Simulation summary

## monoclinic Cu<sub>3</sub>F<sub>2</sub>O<sub>2</sub> (P2<sub>1</sub>/c)
r2SCAN results
elastic tensor component C<sub>11</sub>: 159 GPa
elastic tensor component C<sub>12</sub>: 75.5 GPa
elastic tensor component C<sub>13</sub>: 80.0 GPa
elastic tensor component C<sub>22</sub>: 123 GPa
elastic tensor component C<sub>23</sub>: 68.3 GPa
elastic tensor component C<sub>33</sub>: 137 GPa

## LaMgGa6 (Pmm2)
r2SCAN results
remark: elastically unstable
elastic tensor component C<sub>44</sub>: -11.3 GPa
elastic tensor component C<sub>55</sub>: 21.0 GPa
elastic tensor component C<sub>66</sub>: 14.9 GPa

## tetragonal CdMg<sub>2</sub>Te<sub>5</sub>Zn<sub>2</sub> (I-4m2)
r²SCAN+rVV10 results
elastic tensor component C<sub>11</sub>: 71.2 GPa
elastic tensor component C<sub>12</sub>: 22.7 GPa
elastic tensor component C<sub>13</sub>: 37.1 GPa
elastic tensor component C<sub>33</sub>: 60.2 GPa
elastic tensor component C<sub>44</sub>: 22.1 GPa
elastic tensor component C<sub>66</sub>: 10.0 GPa

## monoclinic CuGa<sub>2</sub>Sc<sub>8</sub> (C2/m)
r2SCAN results
elastic tensor component C<sub>44</sub>: 55.7 GPa
elastic tensor component C<sub>55</sub>: 15.9 GPa
elastic tensor component C<sub>66</sub>: 49.7 GPa
elastic tensor component C<sub>15</sub>: -3.4 GPa
elastic tensor component C<sub>25</sub>: 2.5 GPa
elastic tensor component C<sub>35</sub>: -7.0 GPa